Calculated properties

1. LiGa(BO3)(OH)·H2O (space group Cc): DFT-HSE06 calculated bandgap energy 6.5 eV
2. Bi3O2(AsO4)2 (space group #2): DFT-HSE06 calculated smallest valence-to-conduction band separation at the same k-point 1.00 eV, calculated Eg^SOC 0.96 eV